r2SCAN run on Sr3(BO3)2(01-12) (#167) finished: surface energy = 0.79 J/m2
r2SCAN run on Ca10(O2)(PO4)6(0001) (#147) finished: surface energy = 0.79 J/m2